We ran PW91 on the (0001) surface of Pt2Si3 (space group P63/mmc) (6.0 Å film) and found that its workfunction is 4.23 eV.

When the (010) surface of Al3Cu (space group C2/m) (5.6 Å film) is calculated with PBE, the workfunction is 4.15 eV.